First-principles data

| compound | space group | case | theory | remark | result |
|---|---|---|---|---|---|
| monoclinic zirconium(IV) oxide | - | Al_Zr–H_i center, lowest formation energy configuration for each q | DFT-r2SCAN | not checked against measurements | relaxation volume (charge -2, Fermi level at the valence band top) 1.8 Å³; relaxation volume (charge -2, Fermi level at the conduction band bottom) 1.5 Å³; slope of the formation energy with tensile biaxial strain in the (001) plane (charge -2, Fermi level at the valence band top) 66 meV/%; slope of the formation energy with tensile strain under uniaxial stress along [100] (charge -2, Fermi level at the valence band top) -101 meV/% |
| interstitial H in amorphous In-Ga-Zn-O with an In:Ga:Zn atomic ratio of 5:1:3 | - | average of all samples | DD-PBE0 | a learned potential made the glass; not checked against measurements | transition level below conduction band (+1/-1, between each charge's most stable site, counting only the hydride at -1) -0.86 eV |
| clean (110)-oriented AlAs surface | - | reaction Ga(CH3)3(g) → Ga(CH3)2* + CH3* (dissociative adsorption; Ga(CH3)2 goes to the As atom and CH3 to the Al atom) at two bonded surface atoms (bare Al and bare As), slab model with a 1.36 nm² lateral cell | HSE06-D3(BJ)//r²SCAN+rVV10 | not checked against measurements | reaction energy (from the separated reactants to the product) -1.90 eV |
| interstitial O near the interface of HfO2/SiO2 on Si(001) | - | 1.4 Å into the amorphous SiO2 from interface 1, the upper (001) face of Si against SiO2, bonded to 2 Si at charge 0, Fermi level at the VBM of Si, against O2 molecules | HISS | one site in one model; the defect moves or rebonds away from this site; not converged with the cell's size; not checked against measurements | formation energy (charge 0) -4.79 eV |
| solid As4O6 (SMILES O1[As]2O[As]3O[As]1O[As](O2)O3) | - | molecular crystal, space group Fd-3m, 2 formula units per primitive cell | rev-vdW-DF2 | this method missed its lab check on differences between like compounds | change in zero-point energy on sublimation -2.2 kJ/mol |
| amorphous Al2O3 surface with 7.2 OH groups per nm² | - | band of the bend of OH bonded to three Al (the lower in wavenumber of 2 such; one mode per cell), computational cell 1.1 nm² in area | DFT-PBEsol | not checked against measurements; one small patch, and a learned potential made the glass; rough, from few k-points | infrared intensity (per cell, summed over both in-plane directions) 490 km/mol |
| CH2 adsorbate on Co(0001) | - | - | r²SCAN+rVV10//rev-vdW-DF2 | the same calculation in rev-vdW-DF2 missed its lab check | formation energy (against CH4(g) and H2(g)) 1.06 eV |
| polar orthorhombic (Pca21) Hf0.5Zr0.5O2 with Y on 3.12% of the cation sites, Gd on 3.12% of the cation sites and compensating vacancies on 1.56% of the O sites | - | stress-free, one quasi-random Hf15Zr15YGdO63 cell | DFT (LDA) | not checked against measurements | lattice constant a 5.210 Å; lattice constant b 5.013 Å; lattice constant c 5.043 Å |
| amorphous InGaZnO4 | - | O atom (bonded to 1 In and 3 Zn; 3.53 Å from the defect) at an O vacancy holding one H (charge -1; as H on metal; the missing O was bonded to 3 In and 1 Zn; nearest metals Zn at 1.6 Å, In at 2.0 Å, In at 2.3 Å, In at 2.5 Å and Ga at 3.6 Å) | LAK on r²SCAN geometries | such values missed their lab check; a learned potential made the glass; metals trap two of the electrons, and in HSE06 such forms are almost never as stable as charge +1 | quadrupole coupling C_Q of ¹⁷O 2.79 MHz |
| TiSi2 (titanium disilicide) | Fddd | Si_i center, non-split, open-site interstitial, lowest E_f of those found, with a the short axis, b the intermediate and c the long axis | r²SCAN + dilute-defect thermodynamics | not checked against measurements | effective (Arrhenius) formation energy at 300 °C (stoichiometric crystal) 2.37 eV; effective (Arrhenius) formation energy at 300 °C (0.2 at.% excess Si) 1.30 eV; effective (Arrhenius) formation energy at 300 °C (0.2 at.% excess Ti) 3.15 eV |
| SiGe (space group F-43m) doped with 2.2×10²⁰ cm⁻³ B occupying 0.926% of the Si sublattice | - | ordered-alloy model without spin-orbit coupling, periodic arrangement of neutral dopant atoms, undoped bulk r2SCAN cell dimensions | TASK on r²SCAN geometries | not checked against measurements | Fermi level below the valence band edge 0.152 eV; Fermi level below the conduction band edge 1.247 eV |
| methylated a-SiO2 slab modeling SiOCH, bearing 2.8 Si-CH3 groups and 1.4 OH groups per nm² | - | tricarbonyl(trimethylenemethane)ruthenium adsorbed on a full inhibitor layer of butanoic acid (bound by nPrCOOH + OH* → C4H7O2* + H2O; 0.7 per nm²), 1.45 nm² of surface per supercell | transition-state theory on r²SCAN+rVV10 | not checked against measurements; one patch of a glass that a learned potential made; the slab may have a lower form; with estimated vibrations | log10 of the rate constant of molecular desorption in s⁻¹ (150 °C) 12.1 |
| gas-phase reaction Ag(hfac)(NCMe) → Ag(hfac) + MeCN | - | NCMe: acetonitrile, hfac: hexafluoroacetylacetonato | ωB97M(2)//PBE0-D3(BJ) | not checked against measurements | bond dissociation enthalpy at 298 K 99.7 kJ/mol |
| initially bare Cu(111), after adsorbing 4.6 H per nm² | - | removal of one surface atom as Cu(g), 0.66 nm² cell | r²SCAN+rVV10 | not checked against measurements; an upper bound | removal energy (at the easiest site found, with any ligands taken from the surface) 4.96 eV |
| rutile-based superlattice of TiO2 and SnO2 layered parallel to the (001) plane | - | stress-free stack of alternating 2- and 1-cation-plane slabs, P21/c, ideal rutile coordinates with b ≥ a, evaluated for one domain at 0 K and constant strain | DFT (LDA) | the same calculation in r2SCAN+rVV10 missed its lab check; the rutile cell can't hold a distortion that may lower it; its symmetry isn't settled; undoped rutile TiO2 comes out much too soft | permittivity between fields of ±1 MV/cm (normal to the layers) 48.1; polarization induced by 1 MV/cm (normal to the layers) 4.17 μC/cm²; energy density stored at 1 MV/cm (normal to the layers) 2.08 J/cm³ |
| clean W(110) | - | ordered monolayer of the carboxylic acid C9H18O2 (R-COOH → RCOO* + ½ H2, R = octyl), coverage 4.72 molecules nm⁻², 1 per surface cell | rev-vdW-DF2 | - | number of gauche bonds in the tails 0 per cell; mean number of bonds to the surface 2 per molecule; mean bond length from the molecule's O to the surface's W 2.11 Å |
| reaction H2O2 + Ge(SiH3)3(OSiH3) → H2O + Ge(SiH3)2(OSiH3)2 in aqueous solution | - | solutes in molecular (undissociated) form, 1 M in pure water, implicit solvation only | r²SCAN-D4/SMD//B3LYP-D4 | checked against only a few measurements | Gibbs energy of reaction at 25 °C -428.9 kJ/mol |
| gas-phase dissociative ionization e⁻ + SiF3(NEtMe) → SiF2(NEtMe) + F⁺ + 2 e⁻ | - | - | PBE0-D3(BJ)//ωB97X-D3(BJ) | not checked against measurements | thermochemical threshold energy at 0 K 24.14 eV |
| one Sb atom on a free-standing graphene membrane with an O-substituted one-ring nanopore (6 C atoms missing, 6 rim atoms replaced by O) | - | - | r²SCAN+rVV10 | not checked against measurements; assumes that the spin changes freely | barrier to pass through the sheet from where it lands 1.30 eV |
| clean (110)-oriented AlAs surface | - | reaction P (adatom) + As (top layer) → P (top layer) + As (adatom) (incorporation of an adatom), slab model with a 1.36 nm² lateral cell | r²SCAN+rVV10 | - | mean length of the P atom's bonds to the host (as an adatom) 2.39 Å; mean length of the P atom's bonds to the host (in the top layer) 2.40 Å |
| *MoOI2 → *MoOI + *I over Mo(110) | - | - | optB88-vdW//rev-vdW-DF2 | the same calculation in rev-vdW-DF2 missed its lab check; the top lies below the separated reactants or products | activation barrier from the adsorbed reactant -0.01 eV |
| isolated Al adatom at an Co-alloyed A-type step edge on Al(111) (Co in alternate edge sites) | - | - | DFT-PBEsol | the adatom is metastable, as it's lower once it enters or rearranges the surface; the clean slab's structure differs between functionals; the added element's arrangement is assumed | distance to the nearest Al atom (at the step's foot) 2.60 Å; Bader charge (at the step's foot) 0.03 e; magnitude of its Hirshfeld spin moment (at the step's foot) 0.00 μB |
| gas-phase reaction Mo2O4Cl4 → 2 MoO2Cl2 | - | - | PBE0-D3(BJ) | not checked against measurements | dissociation enthalpy at 298 K 23.9 kJ/mol; reaction entropy at 298 K and 1 bar 167 J/(mol K) |
| Si(NH2)3-NH2 + H2SO4 reaction in water (Si–N bond breaking, silicon nitride cluster model) | - | 3 additional explicit water molecules, 1 M preassociated etchant, associative pathway | PBE0-D3(BJ)/SMD//B3LYP-D4 | this method missed its lab check | Gibbs energy of the reactant complex relative to the separated reactants (25 °C) -57.8 kJ/mol; Gibbs energy of the first transition state relative to the separated reactants (Si-O forms, 25 °C) -34.9 kJ/mol; Gibbs energy of the intermediate relative to the separated reactants (adduct, 25 °C) -104.0 kJ/mol; Gibbs energy of the second transition state relative to the separated reactants (Si-N breaks, 25 °C) -61.9 kJ/mol; Gibbs energy of the product complex relative to the separated reactants (25 °C) -143.6 kJ/mol |
| amorphous In-Zn oxide (In:Zn = 1:5) | - | O atom (bonded to 4 Zn at 1.89 to 2.28 Å), defect-free, quenched sample 2 | DFT-r2SCAN | such values missed their lab check; a learned potential made the glass | quadrupole coupling C_Q of ¹⁷O -2.71 MHz; field-gradient asymmetry η 0.40 |
| GaN (gallium mononitride) | P63mc | (10-10) IDB*, free-hole density of 10×10²⁰ /cm³ | HSE06 on r²SCAN geometries | not checked against measurements; the cell has little or no gap | fault energy 309 mJ/m² |
| gas-phase dissociative electron attachment e⁻ + Ti(NCO)(OMe)3 → Ti(NCO)(OMe)2 + OCH3⁻ | - | - | B2GP-PLYP-D3(BJ)//ωB97X-D3(BJ) | not checked against measurements | thermochemical threshold energy at 0 K 2.69 eV |
| the gas-phase ion-pair formation e⁻ + SnCl2(NMe2) → SnCl2⁻ + NMe2⁺ + e⁻ | - | - | PBE0-D3(BJ)//ωB97X-D3(BJ) | not checked against measurements; a ground state's spin is unsure; the ion is taken intact, though it has a lower isomer | thermochemical threshold energy at 0 K 8.13 eV |
| CH2C(OH)CHCO adsorbed on Rh(111) | - | - | optB88-vdW//rev-vdW-DF2 | the same calculation in rev-vdW-DF2 missed its lab check on binding energies | harmonic free energy of adsorption at 10 Pa (200 °C) -1.42 eV; harmonic free energy of adsorption at 10 Pa (300 °C) -1.10 eV; harmonic free energy of adsorption at 10 Pa (400 °C) -0.79 eV |
| Si4O5N2 on Si(001) | - | Si dangling bond (backed by three Si, a model of the Pb1 centre) near the interface, 1.1 Å into the Si from interface 2 | DFT-HSE06 | one site in one model | net spin moment (charge state -1) 0.00 μB; length of the Si atom's shortest bond, to Si (charge state -1) 2.319 Å; intrinsic atomic orbital (IAO) charge of the Si atom (charge state -1) -0.35 e |
| ruthenium interstitial migrating along the Σ5 (310)[001] symmetric tilt boundary in a bicrystal of CsCl-type RuAl | - | - | RPBE | not checked against measurements | segregation energy from the same defect in bulk RuAl (negative if bound) -3.41 eV |
| F on Se's site in free-standing monolayer 1T-PtSe2 | - | - | dielectric-dependent range-separated hybrid r²SCAN | such values missed their lab check | transition level above valence band (+1/0) 1.05 eV; transition level below conduction band (+1/0) 1.43 eV; transition level relative to the vacuum level (+1/0) -5.39 eV; transition level above valence band (0/-1) 2.02 eV; transition level below conduction band (0/-1) 0.45 eV; transition level relative to the vacuum level (0/-1) -4.42 eV |